formula & symmetry & method & remark & alloy formation enthalpy from the C2/m parent compounds FePd$_4$Pt$_4$ and FePd$_4$Co$_4$ [meV/atom] \\
\hline
Co$_2$FePd$_4$Pt$_2$ & C2/m & HISS & doubtful: it includes the strain energy of another functional's geometry & -117.0 \\